Calculated properties

polar orthorhombic HfO$_{2}$ (space group Pca2$_{1}$), pair made of O-site F and O-site F, charge -1, spin 1/2, on the O site with 3 Hf at a mean 2.10 Å and the O site with 4 Hf at a mean 2.18 Å, about C1 symmetry, nucleus: Hf with 6 O at 2.09 to 2.26 Å, 3.19 Å from the atom with the most spin by DD-PBE0 on HSE06 geometries (remark: this charge is never the stable one; the electron may be partly the host's own) => Voronoi spin population of the atom 0.186 electrons
Si, pair made of a substitutional In impurity and Cr at an interstitial site, charge +1, spin 2, about Cs symmetry, nucleus: Si with 3 Si at 2.34 to 2.37 Å, 1 In at 2.58 Å and 1 Cr at 2.85 Å, 2.85 Å from the atom with the most spin by DD-PBE0 on HSE06 geometries => Voronoi spin population of the atom 0.060 electrons
4H-SiC (space group P63mc), F on C's site next to vanadium (V, which isn't a vacancy) on Si's site, 4H polytype, charge +2, spin 1, on the hexagonal site of C and the quasi-cubic site of Si, about C1 symmetry, nucleus: V with 3 C at 1.99 to 2.03 Å and 1 F at 2.06 Å, part of the defect and with the most spin by PBEsol on HSE06 geometries => Voronoi spin population of the atom 1.751 electrons
monoclinic ZrO2 (space group P21/c), Nb on Zr's site, charge -1, spin 1, about C1 symmetry, nucleus: Zr with 7 O at 2.07 to 2.26 Å, 3.43 Å from the atom with the most spin by PBEsol on HSE06 geometries => Voronoi spin population of the atom 0.021 electrons